First-principles data

Formula; Case; Functional; Remark; Result
H-covered Ge(110); "reaction GeH3SiH3(g) + H* → SiH3* + GeH4(g) (exchange with a surface group; the two bonds swap partners) at a surface Ge atom, 1.36 nm² cell"; ωB97M-V//r2SCAN+rVV10; not checked against measurements; "adsorption energy before reaction (negative if bound) -0.29 eV; reaction energy (from the separated reactants to the separated products) -0.25 eV; reaction energy (from the separated reactants to the adsorbed products, before desorption) -0.44 eV; desorption energy of the gaseous product 0.20 eV"
NH2-terminated α-cristobalite SiO2(101) (4.9 groups per nm²); reaction N-H* + BCl3 → N-BCl2* + HCl (first ligand exchange), simulation box cross-sectional area: 1.63 nm2; RPBE//r2SCAN+rVV10; "not checked against measurements; the surface is metastable, as it has a lower form"; "adsorption energy before reaction (negative if bound) -0.69 eV; reaction energy (from the separated reactants to the separated products) -0.20 eV; reaction energy (from the separated reactants to the separated products, at the best site found) -0.29 eV; reaction energy (from the separated reactants to the adsorbed products, before desorption) -0.37 eV; desorption energy of the gaseous product 0.17 eV"